Computed values

crystal  case  functional  remark  defect-induced initial-state Si 2p CLS of a single atom at 3.7 Å from the centre of the defect [eV]  defect-induced initial-state Ge 2p CLS of a single atom at 3.7 Å from the centre of the defect [eV]  defect-induced initial-state Si 2p CLS of a single atom at 3.8 Å from the centre of the defect [eV]  defect-induced initial-state O 1s CLS of a single atom at 3.8 Å from the centre of the defect [eV]  initial-state ΔBE(O 1s) due to the defect (avg. of 3 atoms, 3.9 Å from defect center) [eV]  initial-state ΔBE(Si 2p) due to the defect (avg. of 2 atoms, 4.2 Å from defect center) [eV]
HfO2/SiO2/strained-Si0.75Ge0.25(001) stack (Si in-plane lattice parameter)  O vacancy with added F (charge +1; at the Si0.75Ge0.25/SiO2 interface at the channel's upper face; nearest its centre are F at 0.0 Å, Si at 1.8 Å and Si at 1.8 Å) in a stack  PBEsol on HSE06 geometries  atoms' shifts narrowly missed their lab check; one small model of the interface; the alloy is an ordered stand-in  0.36  0.36  0.35  0.30  0.23  0.28